1. Au(111) (Fm-3m) on SrSb2O6(10-11) (P-31m), lattice match 4: r²SCAN+rVV10 with HSE06 band edges (remark: this method failed a lab check: a barrier's change between two metals on one substrate) electron barrier 1.65 eV, hole barrier 3.21 eV